First-principles data

| formula | space group | system | theory | remark | result |
|---|---|---|---|---|---|
| wurtzite GaN with Zn on 8.33% of the cation sites and Hf on 8.33% of the cation sites | - | (0001) film at +2% biaxial strain, one quasi-random Ga40Zn4Hf4N48 cell | r²SCAN | not checked against measurements | c-axis longitudinal speed of sound under open-circuit conditions 7.03 km s⁻¹ |
| SiO2 in a low-density amorphous state | - | reaction Si-O + HCl → Si-Cl + H-O of one molecule with one Si-O bond, at one 1.63 Å bond picked as typical, with the attacked Si bonded to 4 O, and the leaving O to 2 Si at an angle of 127° to the bond | r²SCAN+rVV10 | the glass is a bond-switching model; rough, as the saddle's unstable mode wasn't resolved | zero-point vibrational energy (ZPVE) correction to the saddle-point energy relative to the free molecule and the gas-free glass 0.12 eV |
| Mn at the Σ5 (001) twist grain boundary in bcc Mo | - | substituting for Mo, 2.01 solute atoms per nm² | PBEsol + Landauer transport | the same calculation in r2SCAN missed its lab check on pure metals' clean boundaries; what a magnetic solute adds depends strongly on the functional; the functionals differ on the solute's moment; may not be converged | excess specific resistance relative to the clean boundary 0.020 fΩ m²; resistance–area product (RA) 1.09 fΩ m²; mean electron reflectivity 58.1 %; area-normalised Landauer conductance, G/A 0.5335 ×10¹⁵ S/m² |
| clean Ag(111) | - | ordered monolayer of the carboxylic acid C7HF5O2 (R-COOH → RCOO* + ½ H2, R = pentafluorophenyl), 3.97 molecules per nm², 2 per cell | optB88-vdW on rev-vdW-DF2 geometries | not checked against measurements; noisy by about 0.05 eV | substrate workfunction (WF) before SAM deposition 4.80 eV |
| monoclinic Ga2O3 | - | (V_Ga + Hf_Ga) complex, on the Ga site with 4 O neighbours at a mean 1.84 Å and the Ga site with 4 O neighbours at a mean 1.84 Å, net spin 1 μB at charge -1 and 0 μB at charge -2, in a metastable form at charge -2 | HISS | it has rearranged away from the named sites; one charge is never the lowest (negative U); the host also self-traps holes; such values missed their lab check | vertical emission energy for radiative capture of a hole by the defect in charge state -2 1.48 eV; vertical optical ionization energy, hole to the valence band, initial charge state -1 4.34 eV |
| AlHF* dissociation to AlF* + H* at the (111) surface of platinum | - | - | r²SCAN+rVV10//rev-vdW-DF2 | this method puts whole depositions too far uphill | reaction energy E_rxn, non-interacting separate adsorbates -1.64 eV |
| slab model of the monoclinic Hf0.5Zr0.5O2 (011) surface (P21/c, free-standing, 8 cation layers) | - | Hf and Zr in alternate planes, with 3 HCl taken up on each face per 38 Å² cell | r²SCAN+rVV10 | not checked against measurements; some molecules are loosely bound and turn easily; sensitive to the arrangement of H | cation layer 7–8 spacing (numbering from the higher-E_vac side) 1.628 Å |
| a-LaAlO3 | - | one Ar atom | rev-vdW-DF2 on r²SCAN+rVV10 geometries | not checked against measurements; a learned potential made the glass; in some cells one of the path's saddles is unconfirmed, so the barrier may be too low | overall permeation barrier along the optimal minimum-energy path (MEP) through the glass, referenced to the isolated gas species (5-cell median) 3.21 eV |
| In-Ga-Zn oxide (amorphous, 1:3:6 metal atomic ratio) | - | O atom (bonded to 2 Ga and 1 Zn; 1.89 Å from the defect) at interstitial H (charge -1; as a hydroxyl; nearest metals Zn at 2.4 Å, Ga at 2.4 Å, Ga at 2.6 Å, Ga at 2.8 Å and Zn at 3.1 Å) | r²SCAN | not checked against measurements; a learned potential made the glass; metals trap two of the electrons, and in HSE06 such forms are almost never as stable as charge +1; without the cell's charged background, about 0.2 eV higher per unit of positive charge; with the core hole its sign may differ | initial-state ΔBE(O 1s) vs. the O mean in the defect-free film 0.28 eV; initial-state O 1s core-level shift (CLS) from the same atom's binding energy in the pristine structure -0.23 eV |
| wurtzite AlN | P63mc | interstitial C, charge +2 | HSE06 (partly with r²SCAN force constants) + T-matrix | not checked against measurements; the defect's scattering is probably a little low; a charged defect's resonance can depend on the cell's size; from a small supercell, whose images affect the defect strongly; rough, as a distortion around the defect is nearly unstable | lowest-lying phonon scattering resonance frequency, phase-shift derived, sharp or broad 3.1 THz |
| TiSi2 | Fddd | randomly placed Pd atoms on Ti sites, 2.9 per 100 lattice sites, or 9% of the Ti sites | PBEsol | - | ρ 4.38 g/cm^3; volume dilatation referred to a perfect lattice of as many sites (uncertain by no less than 0.5 percentage points) 0.0 % |
| reaction Rh(CH2CHCH2)(CO)2* → Rh(CH2CHCH2)(CO)* + CO* on Si-terminated MnP-type RhSi(011) (axes b < a < c) precovered with 3.8 CH2CHCH2 per nm² | - | 1.58 nm² cell | optB88-vdW//rev-vdW-DF2 | the same calculation in rev-vdW-DF2 missed its lab check on clean surfaces' barriers; the layer has a lower arrangement that the search missed; the layer rearranges into a higher form than its reference, and a lower one may exist; the clean surface's value is doubtful | ΔΔE_TS (covered − clean, each vs. gas phase) 1.03 eV |
| InP | F-43m | Ni on In's site at the In core of the 90° Shockley partial, Burgers vector 1/6⟨112⟩, line along ⟨110⟩, glide plane (111), core structure: glide set, with the double-period reconstruction, one defect per 16.7 Å of line | r²SCAN | not checked against measurements | (0/-1) transition level above the bulk valence band maximum for the defect in bulk material 0.40 eV |
| amorphous ternary oxide containing indium and zinc in a mole ratio of 1 to 5 | - | O atom (bonded to 1 In and 3 Zn; 2.78 Å from the defect) at interstitial H (charge -1; as a hydroxyl; nearest metals Zn at 2.5 Å, Zn at 2.5 Å, Zn at 2.6 Å, Zn at 2.7 Å and In at 2.9 Å) | HSE06 on r²SCAN geometries | such values missed their lab check; a learned potential made the glass; it may ionize in a larger cell; metals trap two of the electrons, and in HSE06 such forms are almost never as stable as charge +1; includes a lasting rearrangement of the glass | oxygen-17 quadrupolar coupling C_Q 1.82 MHz |
| amorphous ternary oxide containing indium and gallium in a mole ratio of 3 to 1 | - | In atom (bonded to 5 O and 1 H; to 6 O without the defect; 2.21 Å from the defect) at an O vacancy holding one H (charge +1; as H on metal; the missing O was bonded to 4 In; nearest metals In at 2.2 Å, In at 2.4 Å, In at 2.6 Å, In at 2.7 Å and Ga at 2.9 Å) | r²SCAN | not checked against measurements; a learned potential made the glass; without the cell's charged background, about 0.2 eV higher per unit of positive charge; with the core hole its sign may differ | initial-state ΔBE(In 1s) vs. the In mean in the defect-free film 0.29 eV; initial-state In 1s core-level shift (CLS) from the same atom's binding energy in the pristine structure 0.32 eV |
| reaction Ir(C2H4)2(acac)(g) + 7 H2O(g) → Ir(s) + 9 CO(g) + 29/2 H2(g) | - | acac: acetylacetonate | CCSD(T) with measured sublimation enthalpies | - | reaction enthalpy at 298 K 9.79 eV |
| additional C adatom on Ru(0001) already carrying 3.9 C atoms/nm² | - | 1.02 nm² cell | r²SCAN+rVV10//rev-vdW-DF2 | the same calculation in rev-vdW-DF2 missed its lab check on clean surfaces; the layer rearranges into a higher form than its reference, and a lower one may exist; the search may have missed a lower arrangement of the layer | energy of formation from CH4(g) and H2(g) 2.08 eV; weakening of adsorption relative to the clean surface (positive if weaker) 0.94 eV |
| IrO2 | P42/mnm | Sb on O's site | PBEsol on r²SCAN geometries | not checked against measurements | solution energy of Sb relative to bulk Sb and O2 7.40 eV |
| bare (110) surface of RuAl | - | ordered monolayer of the phosphonic acid C6H6F9O3P (R-PO(OH)2 → RPO3H* + ½ H2, R = 1H,1H,2H,2H-perfluorohexyl), 2.66 molecules per nm², 1 per cell | optB88-vdW on rev-vdW-DF2 geometries | this kind of calculation missed its lab check; r2SCAN+rVV10's magnetism here may be an artefact; such changes were mostly too negative; noisy by about 0.05 eV | work function shift relative to the uncoated surface -0.02 eV |
| Si–N scission in SiCN by F⁻(aq) with NH4⁺(aq) (cluster model: Si(CH3)3-NHSiH3) | - | 3 further explicit waters, etchant at 1 mol/L, its parts already together, associative path | LC-ωPBE-D3(BJ)/SMD//B3LYP-D4 | this method missed its lab check; the change with temperature is unreliable; ωB97M-V's Si-N barriers are far below those from measured etch rates | base-10 logarithm of the per-bond Eyring rate in s⁻¹ at 80 °C and a pre-associated etchant concentration of 1 mol L⁻¹ 0.8 |
| aqueous complexation of [Zn(C2H8N2)2(H2O)2]²⁺ by C2H8N2 yielding [Zn(C2H8N2)3]²⁺ + 2 H2O | - | ligand, in any protonation state: ethylenediamine | ωB97M-V/SMD//B3LYP-D4 with no outer waters | this method missed its lab check; the method's mean absolute error on like measurements is 9.3 log units | log10 K_assoc at T = 25 °C 7.7; ΔrG° at 25 °C -43.9 kJ/mol |
| amorphous ternary oxide containing indium and zinc in a mole ratio of 1 to 1 | - | H atom (of a hydroxyl; nearest O at 0.975 and 2.12 Å; its O has In at 2.13 Å (which has 6 O), In at 2.24 Å (6 O)) at interstitial H (charge +1; as a hydroxyl; nearest metals In at 2.6 Å, In at 2.6 Å, In at 2.8 Å, Zn at 2.9 Å and Zn at 3.1 Å) | HSE06 on r²SCAN geometries | such values missed their lab check, which had only other elements; a learned potential made the glass | electric quadrupole coupling constant C_Q of the ²H nucleus 0.271 MHz; η (EFG) 0.04 |
| t-ZrO2 (101) slab in vacuum (P42/nmc, 6 cation layers) | - | indexed on a 3.6 × 3.6 × 5.2 Å cell, bare, doped with 2 Nd for Zr and 1 O vacancy per 45 Å² cell, dopants in the middle layers | LDA on r²SCAN+rVV10 geometries | not checked against measurements; the doped film is only metastable; includes a rearrangement of a face | Nd doping energy relative to hexagonal Nd2O3 as reactant and monoclinic ZrO2 as product -0.148 eV per Nd; absolute change in vacuum-level offset upon doping 0.48 eV |
| polar o-phase (Pca21) HfO2 (111) film with 5 layers of metal ions and vacuum on both sides | - | polar axis c, with 2 × (O replaced by 2 F) on each face per 45 Å² cell | r²SCAN+rVV10 | not checked against measurements; includes the effect of the field from its faces' net charge | surface excess stress per side of the slab, parallel to the 7.11 Å cell axis (negative if compressive) -0.28 N/m; excess stress per surface transverse to the 7.11 Å cell edge (positive values tensile) 0.82 N/m; per-face excess shear stress magnitude along the 7.11 Å cell vector 0.59 N/m |